1. reaction MoH2Cp2* → MoH2(cyclo[CCHCHCHCH])(Cp)* + H* on Mo(110) precovered with 11.4 H per nm², cell cross-section 1.75 nm^2: rev-vdW-DF2 (remark: the barrier may be far too high, as the path may not begin at the reactant's lowest pose) C-H separation at the saddle point for the dissociating bond 1.36 Å, TS imaginary mode frequency with a frozen slab (absolute value) 671 cm^-1, net Bader charge on the adsorbate in the activated complex -1.21 e, ΔZPE‡ (forward) -0.18 eV
2. the reaction CH3N(CH)CH3* + O* → CH3N(C)CH3* + OH* on Ru(0001): rev-vdW-DF2 C-H separation at the saddle point for the dissociating bond 1.46 Å, dTS(H-O), forming bond 1.30 Å, TS imaginary mode frequency with a frozen slab (absolute value) 1598 cm^-1, net Bader charge on the adsorbate in the activated complex -1.00 e, ΔZPE‡ (forward) -0.16 eV
3. the reaction cyclo[C(CH3)CH2CH2CH2CH]* → cyclo[C(CH3)CH2CH2CHCH]* + H* on Ir(111): rev-vdW-DF2 C-H separation at the saddle point for the dissociating bond 1.50 Å, TS imaginary mode frequency with a frozen slab (absolute value) 691 cm^-1, net Bader charge on the adsorbate in the activated complex -0.03 e, ΔZPE‡ (forward) -0.13 eV
4. reaction Rh(CH2CHCHCH2)(Cp)* + O* → Rh(CH2CHCHCH)(Cp)* + OH* on Rh(111): rev-vdW-DF2 C-H separation at the saddle point for the dissociating bond 1.31 Å, dTS(H-O), forming bond 1.39 Å, TS imaginary mode frequency with a frozen slab (absolute value) 1266 cm^-1, net Bader charge on the adsorbate in the activated complex -0.76 e, ΔZPE‡ (forward) -0.22 eV
5. dissociation of adsorbed C2H6 into C2H5* and H* on Si-terminated C54 TiSi2(111): rev-vdW-DF2 C-H separation at the saddle point for the dissociating bond 1.84 Å, TS imaginary mode frequency with a frozen slab (absolute value) 296 cm^-1, net Bader charge on the adsorbate in the activated complex -0.69 e, ΔZPE‡ (forward) -0.14 eV
6. dissociation of CH3CC* into CH2CC* and H* on Si-terminated hexagonal MoSi2(10-11): rev-vdW-DF2 C-H separation at the saddle point for the dissociating bond 1.69 Å, TS imaginary mode frequency with a frozen slab (absolute value) 1194 cm^-1, net Bader charge on the adsorbate in the activated complex -2.54 e, ΔZPE‡ (forward) -0.20 eV
7. surface reaction CHCHCHCHC_ads → CHCCHCHC_ads + H_ads on single-crystal Ni(111): rev-vdW-DF2 C-H separation at the saddle point for the dissociating bond 1.52 Å, TS imaginary mode frequency with a frozen slab (absolute value) 816 cm^-1, net Bader charge on the adsorbate in the activated complex -0.82 e, ΔZPE‡ (forward) -0.16 eV
8. surface dissociation step CH3CN* + * → CH2CN* + H* on Ni/Si-terminated NiSi(111): rev-vdW-DF2 C-H separation at the saddle point for the dissociating bond 1.59 Å, TS imaginary mode frequency with a frozen slab (absolute value) 1016 cm^-1, net Bader charge on the adsorbate in the activated complex -2.10 e, ΔZPE‡ (forward) -0.15 eV